Simulation summary

rMS-RPBEl run on AuGeTe4, (100) slab, slab thickness of about 10 Å, surface indexed in the ordered cell finished: electronic density of states near the Fermi level (within about 0.2 eV) = 0.600 states/eV per atom